DFT results

r2SCAN meta-GGA run on Ta₄N₅ (I4/m, tetragonal) finished: shear modulus = 183 GPa, E = 460 GPa
r2SCAN meta-GGA run on Mg₄CoCu₃ (Pmm2, orthorhombic) finished: shear modulus = 33 GPa, E = 85 GPa
r2SCAN+rVV10 run on Ba₆ZrO₈ (Fm-3m, cubic) finished: shear modulus = 43 GPa, E = 109 GPa
r2SCAN meta-GGA run on Sr₂La₂O₅ (C2/m, monoclinic) finished: shear modulus = 35 GPa, E = 92 GPa